Computed values

Task: estimate the WC result for rock-salt SrO (remark: doubtful: it includes the strain energy of another functional's geometry).
Answer: relative total energy (P63/mmc phase taken as zero) -80.50 meV atom⁻¹

Task: estimate the rSCAN result for CdCoF4 (Cmmm) (spins alternating (110) planes).
Answer: magnetic moment 0.00 μ_B/atom

Q: What does PBEsol give for Cs3Bi (P63/mmc) (remark: doubtful)?
A: The density of states N(E) averaged over approximately E_F ± 0.2 eV is 0.216 states/eV per atom.

Q: What does PBEsol give for FePtNi (P3m1, #156)?
A: The volume per atom is 12.6 Å³/atom.

Task: estimate the PBE result for NaCuCl2 (P4/mmm, #123).
Answer: a 3.817 Å, c lattice constant 5.359 Å, calculated density 3.349 g/cm³ and ⟨d_NN⟩ 2.680 Å

Task: estimate the RPBE result for cubic perovskite SrCoO3 (Pm-3m) (+0.5% biaxial strain in the (001) plane).
Answer: density of states N(E) averaged over approximately E_F ± 0.2 eV 0.699 states/eV per atom, spin polarization near E_F -75.55 % and maximum local spin moment 1.761 Bohr magnetons
Experiment gives SrCoO3 (cubic perovskite, Pm-3m) an ordered moment of 2.5 μB (single crystal, for Co, high-pressure synthesis).

Q: What does Stillinger-Weber (force field) give for Hg4SeTe3 (P-43m) (-3.6% uniaxial strain along [111], other dimensions held)?
A: The minimum optical phonon frequency ω_min at the Γ point (imaginary modes negative) is 51.58 cm^-1.

Task: estimate the PET-OMat-S (machine-learned potential) result for zinc-blende GaSb.
Answer: formation energy -0.14 eV/atom
In the lab, it shows a formation enthalpy of -41.86 kJ/mol (298 K).